Within PBE0-D3(BJ), the gas-phase reaction In(acac) + H2O → In(OH) + Hacac (acac: acetylacetonato) (remark: not checked against measurements) is found to have a reaction enthalpy ΔHr at T = 298 K of 69.4 kJ/mol and a ΔS(298 K, 1 bar) for the reaction of 28 J/(mol K).

Within RPBE//PBE0-D3(BJ), the gas-phase reaction Al(CH2CHCH2)(N(CH3)2)2 → Al(N(CH3)2)2 + CH2CHCH2 (remark: not checked against measurements) is found to have a reaction enthalpy ΔrH at T = 298 K of 225.7 kJ/mol.